Calculated properties

Within DFT (r2SCAN), a defect pair of a native N interstitial and an interstitial H atom (N_i–H_i) in AlN (charge -2, atom: Al with 1 H at 1.76 Å and 4 N at 1.79 to 1.98 Å, 1.8 Å from the defect) is found to have a ground-state Bader charge of Al of 2.40 e and an Al Bader charge variation ΔQ with respect to the perfect lattice of 0.00 e.
Within r2SCAN on r2SCAN+rVV10 geometries, a surface Al atom (bonded to 5 O; 0.4 Å below the surface's top heavy atom; one of 10 alike) of bare α-Al2O3(1-102) is found to have a ground-state Bader charge of Al of 2.49 e and an Al Bader charge (core-hole state, incl. hole charge) of 2.90 e.